Calculated properties

* Ge3N4 [P31c], +2% uniaxial strain along [0001], other dimensions held: HSE06@PBE computed direct band gap 3.296 eV
* BaSrTi2O6 [Cm]: SevenNet-l3i5 (machine-learned potential) cell volume per atom 13 Å³/atom
* KYZr2O6 [P4/mmm]: PBEsol D_calc 4.969 g/cm3, mean nearest-neighbour distance 2.196 Å, lattice parameter a 4.059 Å, cell length c 8.243 Å, average distance from the Zr site to its 6 nearest neighbors 2.060 Å
* InAl2P3 [P3m1], at 2 GPa: PBE static dielectric constant 11
* TaWMo2P4 [Amm2]: r2SCAN lattice parameter a 3.253 Å, b lattice parameter 6.438 Å, cell length c 11.29 Å, D_calc 9.559 g/cm3, mean nearest-neighbour distance 2.463 Å, shortest P nearest-neighbour distance 2.458 Å
* LaAuIn [P-62m], on the lattice of LaRhIn: PBE computed band gap 0.0 eV
* Rh2ZnGe3 [Fmm2]: PBE D_calc 8.429 g/cm3, mean nearest-neighbour distance 2.602 Å, lattice parameter a 5.509 Å, b lattice parameter 8.582 Å, cell length c 8.152 Å, average distance from the Zn site to its 15 nearest neighbors 3.025 Å
* Ag3In [P-3m1], +2.4% biaxial strain in the (0001) plane, other dimensions held: LDA wavenumber of the lowest-lying optical phonon at the Brillouin zone centre (negative if imaginary) 50.19 cm-1